orthorhombic (Pca2_1) ZrO2(001) ferroelectric capacitor with Mo(110) electrodes at zero bias, 8 cation planes thick, bcc Mo strained to fit the film, abrupt single-domain model, polarization counted from cubic fluorite, with 1 O added for each outermost cation at its top interface, polarized away from the top interface / r2SCAN+rVV10 (remark: not checked against measurements) / out-of-plane zero-field polarization of the structure in the film's middle (counted from cubic fluorite) 50.4 μC/cm² / electric displacement field in the film's middle 49.6 μC/cm² / out-of-plane strain in the film's middle (relative to the bulk at the same in-plane lattice) 0.0 % / mean out-of-plane polar cation-anion offset in the bulk 0.29 Å
isolated TiO2(101) slab of 6 cation layers cleaved from bulk anatase (I41/amd), 2×1 cell, bare, doped with 1 La for Ti and 1 interstitial H per 39 Å² cell, dopants in the second cation layer / r2SCAN+rVV10 (remark: this method missed its lab check) / segregation energy from the film's middle (negative if favorable) -0.183 eV per La
elementary step CoH(PF3)4* → Co(PF3)4* + H* on CoSi(100) (Co/Si termination, CH3 precoverage 5.1 nm⁻²), 1.56 nm² cell / rev-vdW-DF2 (remark: this method missed its lab check on clean surfaces' barriers; the barrier may be too high, as the path starts above the reactants' lowest state; the clean surface's value is doubtful) / energy of the transition state less that on the clean surface, both relative to the gas 0.66 eV
I-doped CdTe (F-43m, 9.0×10²⁰ cm⁻³, 6.25% of Te sites substituted), periodic array of neutral dopants, at the undoped r2SCAN+rVV10 lattice, no spin-orbit coupling / DFT (r2SCAN) (remark: the same calculation in HSE06 missed its lab check; the sampled k-points may miss some valleys) / rise of the absorption edge (undoped host with as many electrons in jellium) 1.258 eV / optical effective mass (undoped host with as many electrons in jellium) 0.367 m_e / unscreened plasma energy (undoped host with as many electrons in jellium) 1.84 eV
cubic HfC (#225), dissolved Re, rich limits set by the pure elements or spontaneous vacancies, ignoring other compounds / RPBE on r2SCAN geometries (remark: not checked against measurements) / equilibrium activation energy of diffusion as an interstitial, from its most stable site (Hf-rich) 7.88 eV / equilibrium activation energy of diffusion as an interstitial, from its most stable site (C-rich) 9.00 eV
I-covered Al(100) at a coverage of 12.6 I atoms/nm², starting from the clean surface, removal of one surface atom as AlI3(g), 1.27 nm² cell / rev-vdW-DF2//r2SCAN+rVV10 (remark: not checked against measurements; a lower structure may exist; a rebuilt layer, which a real surface needn't reach; an upper bound) / removal energy (at the easiest site found, with any ligands taken from the surface) 0.48 eV
Si, complex of substitutional indium and a chromium interstitial, charge +1, spin 2, about Cs symmetry, nucleus: In with 4 Si at 2.45 to 2.68 Å and 1 Cr at 2.61 Å, part of the defect, 2.61 Å from the atom with the most spin / hybrid DFT (HSE06) (remark: rough, as it's sensitive to the k-mesh; the isotropic part lacks core polarization) / principal ¹¹⁵In hyperfine value (smallest in size) -1.44 MHz / principal ¹¹⁵In hyperfine value (middle in size) -13.2 MHz / principal ¹¹⁵In hyperfine value (largest in size) -42.1 MHz
amorphous In-Ga-Zn oxide (In:Ga:Zn = 1:3:6), O atom (bonded to 1 Ga and 2 Zn at 1.81 to 1.97 Å) (the lower in coupling of 2 such), defect-free, quenched sample 8 / DFT (r2SCAN) (remark: such values missed their lab check; a learned potential made the glass; the sign means little, as η is near 1) / quadrupole coupling C_Q of ¹⁷O -4.44 MHz / field-gradient asymmetry η 0.96